Calculated properties

Calculations on the Sn_Hf-V_O complex in monoclinic HfO2 (space group #14) (charge +1, spin 1/2, on the O site with 3 Hf at a mean 2.08 Å, about C1 symmetry) with r²SCAN on HSE06 geometries (remark: this charge is never the stable one) yield a net spin on all the Hf atoms of 0.10 electrons, a net spin on all the O atoms of 0.50 electrons and a net spin on all the Sn atoms of 0.40 electrons.